DFT results

crystal & system & theory & remark & E_seg vs. substitutional solute in bulk RuAl (E_seg < 0: segregation favored) [eV] \\
\hline
Σ5 (310)[001] symmetric tilt coincidence-site-lattice boundary in CsCl-type RuAl with Ag occupying the Ru site & substituting for Ru 1.2 Å from the boundary plane, one solute atom per 0.84 nm² & DFT (r2SCAN) & not checked against measurements & 0.40 \\